Simulation summary

| Formula | Space group | System | Method | Remark | ⁶⁹Ga isotropic hyperfine coupling [MHz] | Anisotropic part (A∥ − a<sub>iso</sub>)/2 of the ⁶⁹Ga hyperfine interaction [MHz] |
|---|---|---|---|---|---|---|
| wurtzite GaN | P63mc | F on N's site next to Li on Ga's site, charge +1, spin 1/2, about Cs symmetry, nucleus: Ga with 4 N at 1.94 to 1.95 Å, 4.39 Å from the atom with the most spin, mean of 2 alike | DD-PBE0 on HSE06 geometries | the isotropic part lacks core polarization | -8.78 | 0.99 |